At the r2SCAN level, tetragonal AgAl₃ in No. 123 shows a density of states within about 0.2 eV of the Fermi level of 0.284 states/eV per atom and a mean Fermi velocity of 11.76 10⁵ m/s.

At the rev-vdW-DF2 level, trigonal WSnTe₄ in No. 156 shows a density of states within about 0.2 eV of the Fermi level of 0.581 states/eV per atom.

At the PBE level, hexagonal MoSiC₂ in No. 186 (-1% biaxial strain in the (0001) plane) shows a density of states within about 0.2 eV of the Fermi level of 0.377 states/eV per atom, an energy relative to the unstrained cell of 3.544 meV/atom and a mean in-plane stress, positive in tension of -4.655 GPa.

According to rSCAN, tetragonal MoCSi in No. 107 (+1% biaxial strain in the (001) plane) has a density of states within about 0.2 eV of the Fermi level of 0.682 states/eV per atom and a mean Fermi velocity of 4.405 10⁵ m/s.

At the PBE level, cubic ZnTiPt₂ in No. 225 shows a density of states within about 0.2 eV of the Fermi level of 0.691 states/eV per atom and a mean Fermi velocity of 4.514 10⁵ m/s.

According to PBEsol, L12-ordered Au₃Cu (remark: doubtful) has a density of states within about 0.2 eV of the Fermi level of 0.244 states/eV per atom.

At the PBE level, trigonal copper gallium oxide in No. 156 shows a density of states within about 0.2 eV of the Fermi level of 0.424 states/eV per atom, a mean Fermi velocity of 1.277 10⁵ m/s and a largest spin moment on one atom of 0.000 μB.

According to LDA, monoclinic Cr₂AlBi in No. 4 (+2% biaxial strain in the (001) plane) has a density of states within about 0.2 eV of the Fermi level of 1.082 states/eV per atom, a spin polarisation near the Fermi level of 33.73 %, a largest spin moment on one atom of 1.044 μB, an energy relative to the unstrained cell of 6.529 meV/atom and a mean in-plane stress, positive in tension of 3.380 GPa.

According to r2SCAN, HfCoPtSi2 in Cmme has a density of states within about 0.2 eV of the Fermi level of 0.392 states/eV per atom, a spin polarisation near the Fermi level of 8.00 % and a largest spin moment on one atom of 0.894 μB.

At the PBEsol level, trigonal NbMoN₂ in No. 164 (-3% uniaxial strain along [0001]) shows a density of states within about 0.2 eV of the Fermi level of 0.377 states/eV per atom, a mean Fermi velocity of 6.191 10⁵ m/s, an energy relative to the unstrained cell of 21.86 meV/atom and a uniaxial stress, positive in tension of -22.71 GPa.

At the PBEsol level, tetragonal V₂MnFe in No. 123 shows a density of states within about 0.2 eV of the Fermi level of 0.953 states/eV per atom, a mean Fermi velocity of 2.534 10⁵ m/s, a spin polarisation near the Fermi level of 42.04 % and a largest spin moment on one atom of 0.681 μB.

According to PBE, rhombohedral cobalt monogermanide in No. 166 (+1% biaxial strain in the (11-20) plane, other dimensions held) has a density of states within about 0.2 eV of the Fermi level of 0.830 states/eV per atom, a mean Fermi velocity of 3.471 10⁵ m/s, a spin polarisation near the Fermi level of -24.26 % and a largest spin moment on one atom of 0.334 μB.

According to PBEsol, orthorhombic TaWCN in No. 25 has a density of states within about 0.2 eV of the Fermi level of 0.085 states/eV per atom, a shear modulus (Hill average) of 271.2 GPa and a Young's modulus (Hill average) of 658.6 GPa.

According to r2SCAN, tetragonal Hf₂RuNi in No. 123 has a density of states within about 0.2 eV of the Fermi level of 0.649 states/eV per atom.

According to PBE+D3(BJ), beta-titanium tribromide (+3.6% biaxial strain in the (0001) plane) (remark: doubtful) has a density of states within about 0.2 eV of the Fermi level of 0.638 states/eV per atom and a spin polarisation near the Fermi level of 64.17 %.

At the revPBE level, B2 nickel monoaluminide (+0.5% biaxial strain in the (001) plane) shows a density of states within about 0.2 eV of the Fermi level of 0.432 states/eV per atom and a mean Fermi velocity of 7.138 10⁵ m/s.

At the rev-vdW-DF2 level, trigonal ReMoSSe₃ in No. 156 shows a density of states within about 0.2 eV of the Fermi level of 0.498 states/eV per atom.

At the LDA level, cubic La₂FeTiS₆ in No. 225 (remark: doubtful) shows a density of states within about 0.2 eV of the Fermi level of 0.235 states/eV per atom.

According to PBEsol, KLaMn2O6 in P4/mmm (spins ferromagnetic) (remark: doubtful) has a density of states within about 0.2 eV of the Fermi level of 0.190 states/eV per atom and a spin polarisation near the Fermi level of 99.35 %.

According to LDA, hexagonal MoReS₄ in No. 187 has a density of states within about 0.2 eV of the Fermi level of 0.555 states/eV per atom.

According to LDA, trigonal ZrTaTe₄ in No. 164 (-0.75% uniaxial strain along [11-20]) has a density of states within about 0.2 eV of the Fermi level of 0.544 states/eV per atom, an energy relative to the unstrained cell of 0.452 meV/atom and a uniaxial stress, positive in tension of -0.665 GPa.

According to PBE, LaAlGe in P-6m2 (remark: doubtful) has a density of states within about 0.2 eV of the Fermi level of 0.223 states/eV per atom.

At the r2SCAN level, cubic TiMg in No. 221 shows a density of states within about 0.2 eV of the Fermi level of 0.755 states/eV per atom, a mean Fermi velocity of 2.307 10⁵ m/s, a shear modulus (Hill average) of 38.24 GPa, a Young's modulus (Hill average) of 97.89 GPa, an elastic constant C11 of 88.91 GPa and an elastic constant C12 of 66.66 GPa.

At the WC level, hexagonal MgCuO₂ in No. 187 (remark: doubtful: a missing or small moment may come from starting with too little spin, or none) shows a density of states within about 0.2 eV of the Fermi level of 0.449 states/eV per atom and a mean Fermi velocity of 2.875 10⁵ m/s.

According to PBEsol, tetragonal LuBiTi₂O₆ in No. 123 (at 6 GPa) has a density of states within about 0.2 eV of the Fermi level of 0.568 states/eV per atom.

According to PBEsol, rhombohedral BaPbH₆ in No. 166 (at 16 GPa) (remark: doubtful) has a density of states within about 0.2 eV of the Fermi level of 0.010 states/eV per atom.

According to PBE, trigonal NbSiC₂ in No. 156 (-1.6% biaxial strain in the (0001) plane) has a density of states within about 0.2 eV of the Fermi level of 0.278 states/eV per atom, an energy relative to the unstrained cell of 7.547 meV/atom and a mean in-plane stress, positive in tension of -6.046 GPa.

At the PBEsol level, cubic Au₃Zn in No. 221 shows a density of states within about 0.2 eV of the Fermi level of 0.320 states/eV per atom, a mean Fermi velocity of 9.726 10⁵ m/s, a shear modulus (Hill average) of 22.03 GPa, a Young's modulus (Hill average) of 63.19 GPa, an elastic constant C11 of 176.7 GPa and an elastic constant C12 of 150.2 GPa.

At the rev-vdW-DF2 level, cubic TiZn₂ in No. 227 shows a density of states within about 0.2 eV of the Fermi level of 0.769 states/eV per atom, a spin polarisation near the Fermi level of -21.64 % and a largest spin moment on one atom of 0.801 μB.

At the PBEsol level, Nb3V2N5 in R-3m shows a density of states within about 0.2 eV of the Fermi level of 0.603 states/eV per atom.

According to r2SCAN, Nb2Ru3Co3 in P-4m2 has a density of states within about 0.2 eV of the Fermi level of 0.988 states/eV per atom.

At the WC level, In in I41/amd shows a density of states within about 0.2 eV of the Fermi level of 0.534 states/eV per atom and a mean Fermi velocity of 13.07 10⁵ m/s.